DFT results

When an I atom (bonded to Ti, and to Si of the surface; one of 3 alike) of intact adsorbed TiI4 on bare (100)-oriented silicon surface with asymmetric dimers in a primitive (2×2) pattern (coverage = 0.85/nm2) is calculated with r2SCAN+rVV10 (remark: at best metastable, as a reacted form is lower), the I-Ti bond distance is 2.95 angstrom, the iodine–silicon bond distance to the surface is 2.61 angstrom and the height above the topmost non-hydrogen atom of the adsorbate-free surface is 2.0 angstrom.